Crystal, Symmetry, Theory, Remark, Result
KErO₂, R3̄m, r2SCAN, 4f levels left out, first-order pressure coefficient of the electronic gap 0.9 meV/GPa; calculated band-gap deformation potential dE_g/d ln V -0.08 eV; bulk modulus B 92.9 GPa
Ba2Ca2Bi2O, I4/mmm, r2SCAN+rVV10, -, first-order pressure coefficient of the electronic gap -57.0 meV/GPa; calculated band-gap deformation potential dE_g/d ln V 2.39 eV; calculated dE_g^dir/d ln V 2.39 eV; bulk modulus B 42.0 GPa
NH₄(HF)₃F, R3c, r2SCAN+rVV10, -, first-order pressure coefficient of the electronic gap 140 meV/GPa; calculated band-gap deformation potential dE_g/d ln V -2.81 eV; calculated dE_g^dir/d ln V -2.81 eV; bulk modulus B 20.0 GPa
Mn₃(PO₄)₂, P2₁/c, r2SCAN+U, -, first-order pressure coefficient of the electronic gap 12.0 meV/GPa; calculated band-gap deformation potential dE_g/d ln V -1.06 eV; calculated dE_g^dir/d ln V -1.02 eV; log-log slope of magnetic moment versus volume 0.05; bulk modulus B 88.9 GPa
YBi₂ScO₆, R3, r2SCAN, -, first-order pressure coefficient of the electronic gap -22.2 meV/GPa; calculated band-gap deformation potential dE_g/d ln V 1.38 eV; calculated dE_g^dir/d ln V 1.83 eV; bulk modulus B 62.1 GPa
Ca(PF6)F, P-1, r2SCAN, -, first-order pressure coefficient of the electronic gap 72.8 meV/GPa; calculated band-gap deformation potential dE_g/d ln V -3.01 eV; calculated dE_g^dir/d ln V -3.03 eV; bulk modulus B 41.4 GPa
C₁₃H₉CoNO₅, Imma, r2SCAN+rVV10, -, first-order pressure coefficient of the electronic gap 1.9 meV/GPa; calculated band-gap deformation potential dE_g/d ln V -0.05 eV; calculated dE_g^dir/d ln V -0.04 eV; log-log slope of magnetic moment versus volume -0.08; bulk modulus B 25.3 GPa
Bi₃AuO₆, P2/m, r2SCAN, -, first-order pressure coefficient of the electronic gap 22.7 meV/GPa; calculated band-gap deformation potential dE_g/d ln V -1.85 eV; calculated dE_g^dir/d ln V -1.85 eV; bulk modulus B 81.5 GPa
BaPdTe, P6₃/mmc, r2SCAN+rVV10, -, first-order pressure coefficient of the electronic gap 9.4 meV/GPa; calculated band-gap deformation potential dE_g/d ln V -0.52 eV; calculated dE_g^dir/d ln V -1.95 eV; bulk modulus B 55.3 GPa
Ruddlesden–Popper Cs₂SnI₂Cl₂, I4/mmm, r2SCAN+rVV10, -, first-order pressure coefficient of the electronic gap -167 meV/GPa; calculated band-gap deformation potential dE_g/d ln V 2.90 eV; calculated dE_g^dir/d ln V 2.90 eV; bulk modulus B 17.4 GPa
POCl2F, P21/c, r2SCAN+rVV10, -, first-order pressure coefficient of the electronic gap 38.5 meV/GPa; calculated band-gap deformation potential dE_g/d ln V -0.40 eV; calculated dE_g^dir/d ln V -0.57 eV; bulk modulus B 10.5 GPa
Mg2Ta2VO8, C2/c, r2SCAN+U, -, first-order pressure coefficient of the electronic gap -33.5 meV/GPa; calculated band-gap deformation potential dE_g/d ln V 5.08 eV; calculated dE_g^dir/d ln V 5.00 eV; log-log slope of magnetic moment versus volume 0.23; bulk modulus B 152 GPa
LiNO₃·3H₂O, Cmcm, r2SCAN+rVV10, -, first-order pressure coefficient of the electronic gap 3.1 meV/GPa; calculated band-gap deformation potential dE_g/d ln V -0.07 eV; calculated dE_g^dir/d ln V -0.40 eV; bulk modulus B 23.2 GPa
La₄VOSe₆, P6₃mc, r2SCAN, -, first-order pressure coefficient of the electronic gap -9.6 meV/GPa; calculated band-gap deformation potential dE_g/d ln V 0.68 eV; calculated dE_g^dir/d ln V 0.68 eV; log-log slope of magnetic moment versus volume 0.17; bulk modulus B 70.2 GPa
GdZnPO, R3̄m, r2SCAN, -, first-order pressure coefficient of the electronic gap 16.3 meV/GPa; calculated band-gap deformation potential dE_g/d ln V -1.73 eV; calculated dE_g^dir/d ln V -1.90 eV; log-log slope of magnetic moment versus volume 0.02; bulk modulus B 106 GPa
Rb₂HgTe, Fm3̄m, r2SCAN+rVV10, -, first-order pressure coefficient of the electronic gap -1.0 meV/GPa; calculated band-gap deformation potential dE_g/d ln V 0.02 eV; calculated dE_g^dir/d ln V -1.23 eV; bulk modulus B 17.1 GPa
Ba₄GaIr₂O₁₀, Cmc2₁, r2SCAN, -, first-order pressure coefficient of the electronic gap 3.1 meV/GPa; calculated band-gap deformation potential dE_g/d ln V -0.32 eV; calculated dE_g^dir/d ln V -0.37 eV; log-log slope of magnetic moment versus volume 0.32; bulk modulus B 104 GPa
Sr3Hf2TiO9, P-3m1, r2SCAN, -, first-order pressure coefficient of the electronic gap 18.5 meV/GPa; calculated band-gap deformation potential dE_g/d ln V -3.30 eV; calculated dE_g^dir/d ln V -3.67 eV; bulk modulus B 178 GPa
RbHoS2, R-3m, r2SCAN+rVV10, 4f levels left out, first-order pressure coefficient of the electronic gap -45.6 meV/GPa; calculated band-gap deformation potential dE_g/d ln V 2.29 eV; bulk modulus B 50.2 GPa
Hf₂ZrAu₄Sn₄, I4̄2m, r2SCAN, -, first-order pressure coefficient of the electronic gap 8.1 meV/GPa; calculated band-gap deformation potential dE_g/d ln V -0.86 eV; calculated dE_g^dir/d ln V -0.23 eV; bulk modulus B 105 GPa
Ba3Ta2S8, R-3m, r2SCAN+rVV10, -, first-order pressure coefficient of the electronic gap -26.3 meV/GPa; calculated band-gap deformation potential dE_g/d ln V 1.10 eV; calculated dE_g^dir/d ln V 1.46 eV; bulk modulus B 41.9 GPa
NiSeO4, Cmcm, r2SCAN+U, -, first-order pressure coefficient of the electronic gap 27.4 meV/GPa; calculated band-gap deformation potential dE_g/d ln V -2.14 eV; calculated dE_g^dir/d ln V -0.92 eV; log-log slope of magnetic moment versus volume 0.03; bulk modulus B 78.0 GPa
K3VMo3O13·2H2O, C2/m, r2SCAN, -, first-order pressure coefficient of the electronic gap -7.5 meV/GPa; calculated band-gap deformation potential dE_g/d ln V 0.23 eV; calculated dE_g^dir/d ln V 0.23 eV; bulk modulus B 30.7 GPa
Na₂Ca₃Cl₈, C2/m, r2SCAN+rVV10, -, first-order pressure coefficient of the electronic gap 189 meV/GPa; calculated band-gap deformation potential dE_g/d ln V -2.32 eV; calculated dE_g^dir/d ln V -1.96 eV; bulk modulus B 12.3 GPa